According to GGA-PBEsol, tetragonal Na2BaSiS4 (space group No. 121) has a second-order elastic constant C13 of 21.69 GPa, a second-order elastic constant C33 of 56.69 GPa, a second-order elastic constant C44 of 14.68 GPa, a ν_VRH of 0.372, a polycrystalline longitudinal sound velocity of 4.096 km s⁻¹ and a transverse acoustic velocity vT in polycrystalline form of 1.851 km s⁻¹.
According to GGA-PBEsol, rhombohedral LiInGe2O6 (space group No. 146) has a second-order elastic constant C13 of 93.17 GPa, a second-order elastic constant C33 of 271.4 GPa, a second-order elastic constant C44 of 89.55 GPa, a ν_VRH of 0.265, a polycrystalline longitudinal sound velocity of 6.980 km s⁻¹ and a transverse acoustic velocity vT in polycrystalline form of 3.946 km s⁻¹.
At the GGA-PBEsol level, tetragonal Y2AuZn (space group No. 123) shows a second-order elastic constant C13 of 58.30 GPa, a second-order elastic constant C33 of 115.2 GPa, a second-order elastic constant C44 of 42.90 GPa, a ν_VRH of 0.298, a polycrystalline longitudinal sound velocity of 3.941 km s⁻¹ and a transverse acoustic velocity vT in polycrystalline form of 2.114 km s⁻¹.
At the GGA-PBEsol level, tetragonal Li2MgZnSb2 (space group No. 115) shows a second-order elastic constant C13 of 27.64 GPa, a second-order elastic constant C33 of 73.08 GPa, a second-order elastic constant C44 of 31.34 GPa, a ν_VRH of 0.234, a polycrystalline longitudinal sound velocity of 4.298 km s⁻¹ and a transverse acoustic velocity vT in polycrystalline form of 2.533 km s⁻¹.